Within HSE06, Au substituting for Si at the Σ5 (001) twist grain boundary in diamond-cubic Si (charge 0, one solute atom per 1.48 nm²) (remark: not checked against measurements) is found to have a segregation energy from a substitutional site in bulk Si (negative if bound) (most stable site) of -1.09 eV.